DFT results

formula  space group  case  method  result
SrZrO3 (strontium zirconium oxide)  Cmcm, no. 63  +5.4% shear deformation between [100] and [001]  r²SCAN  E(ε) − E(0) 11.11 meV atom⁻¹; shearing stress (τ) 4.707 GPa
In3GaTeSe2S  P2/m, no. 10  +2.25% shear deformation between [100] and [010]  r²SCAN+D3(BJ)  E(ε) − E(0) 1.125 meV atom⁻¹; shearing stress (τ) 0.554 GPa
intermetallic CrPt4  P-1, no. 2  under biaxial strain of -1.2% in the (100) plane  MACE-MPA-0 (machine-learned potential)  E(ε) − E(0) 4.232 meV atom⁻¹; direction-averaged in-plane stress σip (positive for tension) -3.811 GPa
intermetallic Sr4CaZn  P4/mmm, no. 123  under biaxial strain of -1.2% in the (001) plane  PET-MAD-S 1.6 (machine-learned potential)  E(ε) − E(0) 1.072 meV atom⁻¹; direction-averaged in-plane stress σip (positive for tension) -0.327 GPa
intermetallic TiRh2Al5  Cm, no. 8  [001] axis strained uniaxially by +0.8%  PET-MAD-S 1.6 (machine-learned potential)  E(ε) − E(0) 0.020 meV atom⁻¹; longitudinal stress in uniaxial tension (+) or compression (−) 0.149 GPa
In7GaSb8 (indium gallium antimonide)  P-4m2, no. 115  [110] axis strained uniaxially by -1.6%  LDA  E(ε) − E(0) 0.961 meV atom⁻¹; longitudinal stress in uniaxial tension (+) or compression (−) -0.617 GPa
Mn4Si7 (manganese silicide)  P-4c2, no. 116  [001] axis strained uniaxially by +1.6%  r²SCAN  E(ε) − E(0) 3.335 meV atom⁻¹; longitudinal stress in uniaxial tension (+) or compression (−) 5.698 GPa
Co2C (cobalt carbide)  Pnnm, no. 58  under uniaxial strain of -2.25% in the [100] direction, other dimensions fixed  GGA-PBEsol  E(ε) − E(0) 5.529 meV atom⁻¹; longitudinal stress in uniaxial tension (+) or compression (−) -9.223 GPa